Computed values

r2SCAN+rVV10 gives In2Sb(PF6)2Cl3 in No. 1 a formation enthalpy of -2.31 eV atom⁻¹.

r²SCAN gives MgInAlS4 in No. 82 a formation enthalpy of -1.20 eV atom⁻¹.